Computed values

## Ti3InAl2 (P4/mmm)
PBEsol results
compression modulus: 116 GPa

## tetragonal PdAl$_4$Si (#123)
PET-OMat-S (machine-learned potential) results
compression modulus: 91 GPa

## monoclinic Na$_2$SnZrTe$_4$ (#10)
PET-OMAD-S (machine-learned potential) results
compression modulus: 29 GPa

## monoclinic Cs$_2$OsO$_2$F$_4$ (#12)
SevenNet-l3i5 (machine-learned potential) results
compression modulus: 16 GPa

## hexagonal BaAg$_2$Sn$_3$ (#191)
PBEsol results
compression modulus: 55 GPa

## rhombohedral Cd$_3$HgS$_2$Te$_2$ (#160)
PET-OMAD-S (machine-learned potential) results
compression modulus: 48 GPa

## monoclinic SnSi$_5$ (#12)
PBEsol results
compression modulus: 81 GPa

## monoclinic scandium tantalate (#14)
SevenNet-0+D3(BJ) (machine-learned potential) results
compression modulus: 197 GPa

## tetragonal palladium sulfide (#131)
r2SCAN results
compression modulus: 111 GPa

## tetragonal Ag$_2$CuVTe$_4$ (#111)
PBEsol results
compression modulus: 25 GPa

## tetragonal CoPdNi$_2$N (#123)
MACE-MPA-0 (machine-learned potential) results
compression modulus: 197 GPa

## tetragonal Pt$_2$CuAg$_5$ (#139)
PET-OMAD-S (machine-learned potential) results
compression modulus: 152 GPa

## tetragonal Ir$_3$Ga$_2$Al (#123)
PBEsol results
compression modulus: 245 GPa

## trigonal ZrNbS$_3$Te (#156)
rVV10 results
compression modulus: 36 GPa

## tetragonal Co$_2$Ni$_4$AlGe$_5$ (#139)
PBEsol results
compression modulus: 165 GPa

## rhombohedral ordered Mg$_{0.2}$Zn$_{0.8}$O (#166)
PBEsol results
compression modulus: 181 GPa